Calculated properties

orthorhombic antimony triselenide, gold-on-antimony substitution (Au$_{Sb}$), substitutional on Wyckoff letter c (multiplicity 4), selenium coordination number 6, mean neighbour distance 2.95 Å by HSE06 -> shortest Au–Se bond length, q = -2 2.47 angstrom, off-center displacement of Au (charge state -2) 1.62 angstrom